{"compound": "Mo(N(CH3)2)2 adsorbed on Mo(111)", "method": "rev-vdW-DF2", "shortest bond from adsorbate Mo to surface Mo [Å]": 2.55, "shortest bond from adsorbate N to surface Mo [Å]": 2.16, "Mo-N bond length within the adsorbate [Å]": 2.19, "longest C-N bond length within the adsorbate [Å]": 1.48}
{"compound": "adsorbed Mo(HCl)(NH₂)Cl on β-phase Mo₂N(001) with a mixed Mo–N termination", "method": "rev-vdW-DF2", "remark": "some starts fell apart, so it may be short-lived", "shortest bond from adsorbate Mo to surface Mo [Å]": 2.28, "shortest bond from adsorbate Cl to surface Mo [Å]": 2.51, "shortest bond from adsorbate N to surface Mo [Å]": 2.14, "longest Mo-Cl bond length within the adsorbate [Å]": 2.66, "Cl-H bond length within the adsorbate [Å]": 1.31, "Mo-N bond length within the adsorbate [Å]": 2.11}